Q: What does r2SCAN+U give for CdMnVO<sub>4</sub> (Imma, no. 74)?
A: The calculated bandgap energy is 0.34 eV.

Task: estimate the DFT-r2SCAN result for BaFeH<sub>8</sub> (I4<sub>1</sub>/amd, no. 141) (no spin).
Answer: mass per unit volume 3.36 g/cm3 and E<sub>coh</sub> 2.70 eV per atom

Task: estimate the DFT-r2SCAN result for NaLiThTeO<sub>6</sub> (P2<sub>1</sub>, no. 4).
Answer: calculated bandgap energy 4.00 eV

Task: estimate the r2SCAN+rVV10 result for InI (indium(I) iodide) (Cmcm, no. 63).
Answer: magnetization M 0.00 μB per atom

Task: estimate the DFT-r2SCAN result for LaIrSb (Pnma, no. 62).
Answer: magnetization M 0.00 μB per atom

Task: estimate the r2SCAN linear response result for Na<sub>2</sub>CoS<sub>2</sub> (Ibam, no. 72).
Answer: linear-response MFA antiferromagnetic transition temperature T_N 474 K

Task: estimate the DFT-r2SCAN result for K<sub>3</sub>VO<sub>3</sub>S (P2<sub>1</sub>/m, no. 11).
Answer: O p character of the valence band edge 20 %

Task: estimate the HSEsol result for Mg<sub>3</sub>TeSe<sub>2</sub> (R3m, no. 160).
Answer: volume per atom 28.1 A^3/atom